Task: estimate the r2SCAN meta-GGA result for the (001) surface of Ti3Ga [Pmmn] (10.2 Å film).
Answer: theoretical band gap 0.00 eV

Q: What does HISS give for a freestanding sheet of Te2As2S [P-1, triclinic] (1L nanosheet)?
A: The ionisation energy is 5.64 eV.